formula  symmetry  method  density of states within about 0.2 eV of the Fermi level [states/eV per atom]  mean Fermi velocity [10⁵ m/s]
L12 NbRu₃  Pm-3m  DFT-r2SCAN  1.032  5.146